{"compound": "molybdenum(VI) oxide", "space_group": "P6₃cm", "method": "r2SCAN+U", "magnetic moment [μB/atom]": 0.00}